{"compound": "Pd₉Sc₂Te", "space_group": "#123", "method": "DFT (r2SCAN)", "DOS at the Fermi level (SOC included) [per eV per atom]": 0.52}
{"compound": "rock-salt DySb", "method": "r2SCAN+rVV10", "heat of formation [eV/atom]": -1.39}
{"compound": "InLaBa₂Se₄", "space_group": "#10", "method": "hybrid DFT (HSE06)", "calculated band gap E_g [eV]": 0.52}
{"compound": "Ir₂Ni₄Sr₃As₆", "space_group": "#71", "method": "DFT (r2SCAN)", "average partial charge on strontium by Bader partitioning [e]": 1.44, "average partial charge on nickel by Bader partitioning [e]": 0.01, "average partial charge on iridium by Bader partitioning [e]": -0.67, "average partial charge on arsenic by Bader partitioning [e]": -0.50}
{"compound": "Pd₃Mg₂Y", "space_group": "#123", "method": "DFT (r2SCAN)", "reflectivity at 450 nm [%]": 50, "reflectivity at 550 nm [%]": 56, "reflectivity at 633 nm [%]": 63, "reflectivity at 650 nm [%]": 65}
{"compound": "TiCeF₇", "space_group": "#4", "method": "r2SCAN+U", "local magnetic moment on Ce [Bohr magnetons]": 0.93}
{"compound": "SrPt4Sn", "space_group": "F-43m", "method": "DFT (r2SCAN)", "ε_1 at 633 nm": 4.0, "imaginary part of the relative permittivity at 633 nm": 28}
{"compound": "Pd₃RhSb₂", "space_group": "#12", "method": "DFT (r2SCAN)", "n(Sb 5p) per atom summed over filled states": 3.1, "barycentre of the filled part of the Sb 5p band referenced to the Fermi energy [eV]": -4.44}
{"compound": "Ga₃Zr₂Hf₃", "space_group": "#193", "method": "DFT (r2SCAN)", "Zr spin moment magnitude (with SOC) [Bohr magnetons]": 0.22, "net spin moment with SOC [μB per formula unit]": 1.00}
{"compound": "AlCu₂Y₂", "space_group": "#71", "method": "DFT (r2SCAN)", "unscreened intraband plasma energy [eV]": 4.22, "unscreened plasma energy (minimum over polarisation directions) [eV]": 3.47, "energy of the lowest plasmon mode [eV]": 13.35, "plasmonic figure of merit −ε′/ε″ at 633 nm": 0.88, "total solar absorptance of an opaque surface [%]": 35, "luminous transmittance T_lum for a 10 nm thin film [%]": 38}
{"compound": "GaRuCa₂", "space_group": "#160", "method": "r2SCAN+rVV10", "unscreened intraband plasma energy [eV]": 3.66, "unscreened plasma energy (minimum over polarisation directions) [eV]": 2.99, "energy of the lowest plasmon mode [eV]": 7.43, "plasmonic figure of merit −ε′/ε″ at 633 nm": 0.40, "total solar absorptance of an opaque surface [%]": 42, "luminous transmittance T_lum for a 10 nm thin film [%]": 31}
{"compound": "C11H9AuCl3N", "space_group": "P-1", "method": "r2SCAN+rVV10", "average partial charge on nitrogen by Bader partitioning [e]": -1.25, "average partial charge on hydrogen by Bader partitioning [e]": 0.09, "average partial charge on gold by Bader partitioning [e]": 0.89, "average partial charge on carbon by Bader partitioning [e]": 0.07, "average partial charge on chlorine by Bader partitioning [e]": -0.42}